Calculated properties

Calculations on PbCl6F2 (space group P-1) with r2SCAN+rVV10 yield a formation energy from the elements of -0.91 eV per atom.
Calculations on Ba2In5Pd3 (space group Ibam, No. 72) with r²SCAN yield a formation energy from the elements of -0.63 eV per atom.
Calculations on In2MgPt2 (space group Pmmn, No. 59) with r²SCAN yield a formation energy from the elements of -0.68 eV per atom.
Calculations on AuCaGa3 (space group I4mm, No. 107) with r²SCAN yield a formation energy from the elements of -0.56 eV per atom.
With r²SCAN, we obtain for V8W3Zr (space group P3m1, No. 156) a formation energy from the elements of -0.02 eV per atom.
Calculations on FeP4Ru (space group P2/m, No. 10) with r²SCAN yield a formation energy from the elements of -0.54 eV per atom.
With r²SCAN, we obtain for Au3Nb10RuTa2 (space group Pmmm, No. 47) a formation energy from the elements of -0.16 eV per atom.
Calculations on Pt2SiTm (space group Pnma, No. 62) with r²SCAN yield a formation energy from the elements of -1.28 eV per atom.
Calculations on Ga3LaPt2 (space group Cmcm, No. 63) with r²SCAN yield a formation energy from the elements of -0.86 eV per atom.
Calculations on Ga3NiSr4 (space group Pmm2, No. 25) with r²SCAN yield a formation energy from the elements of -0.35 eV per atom.
With r2SCAN+rVV10, we obtain for I7K3Te (space group Cm, No. 8) a formation energy from the elements of -0.94 eV per atom.
With r²SCAN, we obtain for Ag4La2Zn5 (space group Fmmm, No. 69) a formation energy from the elements of -0.26 eV per atom.
Calculations on Ca6Au2P (space group P21/c) with r²SCAN yield a formation energy from the elements of -0.73 eV per atom.
With r²SCAN, we obtain for BaPdZn (space group P213, No. 198) a formation energy from the elements of -0.51 eV per atom.
With r2SCAN+rVV10, we obtain for As4Ca3 (space group Fdd2, No. 43) a formation energy from the elements of -1.12 eV per atom.
Calculations on Ag6Se2S (space group C2/c) with r²SCAN yield a formation energy from the elements of -0.08 eV per atom.
Calculations on CaIn5S8 (space group F-43m, No. 216) with r2SCAN+rVV10 yield a formation energy from the elements of -0.94 eV per atom.
With r²SCAN, we obtain for Rh2Sn3 (space group P63/mmc, No. 194) a formation energy from the elements of -0.40 eV per atom.
With r²SCAN, we obtain for In5LaPt (space group P4/mmm, No. 123) a formation energy from the elements of -0.61 eV per atom.
With r²SCAN, we obtain for GaPt2Zr (space group P63/mmc, No. 194) a formation energy from the elements of -1.09 eV per atom.
With r²SCAN, we obtain for Sc2PtSi (space group Amm2) a formation energy from the elements of -1.09 eV per atom.
Calculations on AuGa2Nb (space group P4/mmm, No. 123) with r²SCAN yield a formation energy from the elements of -0.30 eV per atom.
Calculations on CsCuK2S2 (space group Pnnm, No. 58) with r2SCAN+rVV10 yield a formation energy from the elements of -1.08 eV per atom.
With r²SCAN, we obtain for O6PuRbSe (space group P1, No. 1) a formation energy from the elements of -1.81 eV per atom.
With r2SCAN+rVV10, we obtain for RbAgNb4P2S20 (space group P1) a formation energy from the elements of -0.77 eV per atom.
With r2SCAN+rVV10, we obtain for As3PdSr2 (space group Fmmm, No. 69) a formation energy from the elements of -0.96 eV per atom.
Calculations on Y4Zn5Ge6 (space group Cmc21) with r²SCAN yield a formation energy from the elements of -0.64 eV per atom.
Calculations on AgF4Fe (space group Pmna, No. 53) with r2SCAN+U yield a formation energy from the elements of -2.14 eV per atom.
With r2SCAN+rVV10, we obtain for GaLa3N (space group Pm-3m, No. 221) a formation energy from the elements of -0.98 eV per atom.
Calculations on BaGd2CuO5 (space group Pnma) with r2SCAN+U yield a formation energy from the elements of -2.99 eV per atom.
Calculations on AuRhSe2 (space group R-3m, No. 166) with r²SCAN yield a formation energy from the elements of -0.37 eV per atom.
Calculations on CoMnO4 (space group P2/m, No. 10) with r2SCAN+U+rVV10 yield a formation energy from the elements of -1.28 eV per atom.